Computed values

Q: What does GFN1-xTB (tight binding) give for MoWSe4 in Pmmn (+1% uniaxial strain along [010], other dimensions held)?
A: The min. optical phonon freq. at Γ (imag. as negative) is 18.90 cm⁻¹.

Q: What does SevenNet-0 (machine-learned potential) give for VZrHfO6 in P3m1?
A: The min. optical phonon freq. at Γ (imag. as negative) is 95.24 cm⁻¹.

Q: What does GGA-PBE give for a freestanding sheet of tantalum disulfide (TaS2)?
A: The min. optical phonon freq. at Γ (imag. as negative) is 216.6 cm⁻¹.

Q: What does GGA-PBE give for L12 AuPd3 in Pm-3m?
A: The min. optical phonon freq. at Γ (imag. as negative) is 117.1 cm⁻¹.

Q: What does PET-MAD-S 1.6+D3(BJ) (machine-learned potential) give for Rb5PF2 in P4/mmm?
A: The min. optical phonon freq. at Γ (imag. as negative) is 39.16 cm⁻¹.

Task: estimate the SevenNet-0 (machine-learned potential) result for TiHfIn2Si2 in P-3m1.
Answer: min. optical phonon freq. at Γ (imag. as negative) 18.11 cm⁻¹

Q: What does CHGNet 0.3.0 (machine-learned potential) give for CrMg2SeO8 in Amm2?
A: The min. optical phonon freq. at Γ (imag. as negative) is 100.7 cm⁻¹.

Task: estimate the PET-OMat-S (machine-learned potential) result for GeInSbTe4 in I-4m2.
Answer: min. optical phonon freq. at Γ (imag. as negative) -115.1 cm⁻¹

Task: estimate the PBE+D3(BJ) result for w-boron nitride (+1% uniaxial strain along [0001]).
Answer: min. optical phonon freq. at Γ (imag. as negative) 472.1 cm⁻¹ and relative permittivity εr (electronic contribution, averaged over directions) 4.623
Experiment gives unstrained BN (cubic, F-43m) an electronic permittivity of 4.5 (300 K).

Q: What does MACE-MPA-0 (machine-learned potential) give for Sn2ZrCa3O9 in Cmmm?
A: The min. optical phonon freq. at Γ (imag. as negative) is -179.6 cm⁻¹.

Task: estimate the GGA-PBE result for MoW in Cmmm.
Answer: min. optical phonon freq. at Γ (imag. as negative) 137.2 cm⁻¹

Task: estimate the GFN1-xTB (tight binding) result for Al4P2AsSb in Pmm2 (+1.5% uniaxial strain along [001]).
Answer: min. optical phonon freq. at Γ (imag. as negative) 39.16 cm⁻¹